formula  symmetry  case  theory  remark  result
Mg24Zn7TiTe32  P-43m  -  HSE06  -  calculated band gap 2.00 eV
Gd15AcBi16O48  R3  -  r2SCAN  -  crystallographic density D$_{x}$ 8.69 g/cm3; decomposition energy (negative if stable) 84 meV per atom; crystal binding energy relative to isolated atoms 5.41 eV/atom
Sb$_{3}$AsTe$_{6}$  R3m  -  r2SCAN  -  net magnetic moment μ 0.00 μ_B/atom
SrMg2Pt  Cmcm  -  r2SCAN+rVV10  -  atomic volume 24.6 Å³/atom
Ru$_{2}$P (diruthenium phosphide)  Pnma  (112) face  r2SCAN  -  vacuum work function 4.66 eV
ilmenite sodium metabismuthate  R$\bar{3}$  -  a fit to the RPA's screening (on r2SCAN's bands)  -  screening parameter μ 1.27 Å⁻¹
Y$_{3}$GeO$_{7}$  C222$_{1}$  -  r2SCAN  the magnetic order is undecided  net magnetic moment μ 0.09 μ_B/atom
orthorhombic cadmium diphosphide  -  -  r2SCAN  -  shear modulus 30 GPa; modulus of elasticity in tension 78 GPa
TaPt$_{3}$  Pmmn  -  r2SCAN  -  crystallographic density D$_{x}$ 20.40 g/cm3; decomposition energy (negative if stable) -73 meV per atom; crystal binding energy relative to isolated atoms 7.01 eV/atom; Fermi-level density of states 0.50 per eV per atom
tetragonal zirconium oxide sulfide  -  gap: HSE06, wavelength: 589, thickness: 500  r2SCAN  -  calculated Kane energy E$_{P}$ of the lowest direct interband transition 0.00 eV
ErSm3O6  R-3, #148  -  r2SCAN  -  high-frequency dielectric constant ε$_{∞}$ (r2SCAN) 3.87
LuYO$_{3}$  P6$_{3}$/mmc  neutral vacant O site (VO), O-rich regime  r2SCAN  -  E$_{form}$ 6.49 eV
Ba$_{17}$PbCr$_{12}$S$_{36}$  C2  -  HSE06  -  E$_{f}$ -1.67 eV/atom
Mn3Al2Ge  Cmmm  -  r2SCAN  -  shear modulus 78 GPa; modulus of elasticity in tension 187 GPa
Th$_{2}$Au$_{2}$Cd  P4/mbm  (201) face  the study of adsorption in BEEF-vdW (on RPBE's structures)  -  BEEF-vdW ensemble uncertainty in the H adsorption energy 0.12 eV; BEEF-vdW ensemble standard deviation of the CO adsorption energy 0.28 eV; BEEF-vdW ensemble spread of the difference between the H* and CO* binding energies 0.20 eV
Cd$_{2}$GeS$_{4}$  I$\bar{4}$2m  -  r2SCAN  -  high-frequency dielectric constant ε$_{∞}$ (r2SCAN) 5.06
LaNi$_{3}$B  Imma  (121) face, spin polarization neglected  r2SCAN+rVV10  -  vacuum work function 3.83 eV
Ni$_{8}$Si$_{2}$P  C2/m  (112) face, spin polarization neglected  r2SCAN  -  surface energy σ 2.08 J m⁻²
Hf$_{2}$Ti$_{3}$C$_{4}$  C2/m  -  r2SCAN  -  atomic volume 12.4 Å³/atom
Zn2TcTi3  P-3m1, #164  -  r2SCAN  -  E$_{f}$ -0.36 eV/atom
Zn$_{5}$Al$_{2}$S$_{8}$  I$\bar{4}$m2  -  r2SCAN+rVV10  -  crystallographic density D$_{x}$ 3.56 g/cm3; decomposition energy (negative if stable) 35 meV per atom; crystal binding energy relative to isolated atoms 3.75 eV/atom
Y12Ni6Ge  Im-3  -  r2SCAN  -  E$_{f}$ -0.35 eV/atom
ordered Mg$_{0.5}$Hg$_{0.25}$Cd$_{0.25}$S  I$\bar{4}$2m  -  r2SCAN  -  bulk elastic modulus 59 GPa
Al2SnO5  Cmcm  -  HSE06  -  E$_{f}$ -2.52 eV/atom
Bi7Ti16SbO44  P1  -  r2SCANh  -  atomic volume 12.1 Å³/atom
ScIn$_{31}$O$_{48}$  R3  -  r2SCANh  -  net magnetic moment μ 0.00 μ_B/atom
MnPd$_{5}$Sb  P4/mmm  -  r2SCAN  -  largest atomic magnetic moment 4.25 μ_B; μ_0M_s 0.46 T; spin polarization ratio at the Fermi energy (absolute value) 27 %; min(E$_{non}$-FM) − E$_{FM}$ 22 meV per magnetic atom
Zr$_{6}$N  P$\bar{3}$m1  -  r2SCAN  -  net magnetic moment μ 0.00 μ_B/atom
Zr$_{3}$Fe$_{4}$Si$_{4}$  Immm  (121) face  r2SCAN+rVV10  -  surface energy σ 2.14 J m⁻²
GdPt2Sn  P63/mmc  (10-11) surface  r2SCAN  -  vacuum work function 3.31 eV
Zr$_{30}$GaSn$_{18}$Si$_{5}$  R$\bar{3}$m  -  r2SCAN  -  bulk elastic modulus 117 GPa
SnGeTe$_{3}$  P$\bar{3}$1m  -  r2SCAN+rVV10  -  E$_{f}$ -0.16 eV/atom